DFT results

crystal; symmetry; theory; remark; calculated electronic band gap [eV]; expt.
C10H18N8NiO2; P-1; r2SCAN+rVV10; -; 1.5; -
RaPbSe2; #25; hybrid DFT (HSE06); -; 1.6; -
Ag3Bi3SnS8; #166; hybrid DFT (HSE06); -; 1.2; -
Ag2PdP2O7; C2/c; GW (G₀W₀@r2SCAN); -; 3.7; -
TlAgHg2S4; I-42m; hybrid DFT (HSE06); -; 0.4; -
KMnInBr4; #11; r2SCAN+U+rVV10; -; 3.5; -
BiMn2SnO6; #1; r2SCAN+U; -; 1.4; -
CsTbCdSe3; #63; hybrid DFT (HSE06); 4f levels left out; 3.1; band gap 2.6 eV (single crystal, (001) face)
Ba2IrAuC; P4/mmm; hybrid DFT (HSE06); -; 0.0; -
TlTaSBr4; #5; hybrid DFT (HSE06); -; 2.8; -
BiCoPaO5; #15; r2SCAN+U; -; 2.0; -
Tl3Sc2CrSe6; C2/m; hybrid DFT (HSE06); -; 0.6; -
Mg3Ir3CuGa2; #189; DFT (r2SCAN); -; 0.0; -
Ba4Mn3ScO12; #166; hybrid DFT (HSE06); -; 0.4; -
CsBa2SnS4Cl; I4/mcm; hybrid DFT (HSE06); -; 3.4; CsBa2SnS4Cl (α, monoclinic): band gap 2.6 eV
C14H10Cl2N2; #14; hybrid DFT (HSE06); -; 2.9; -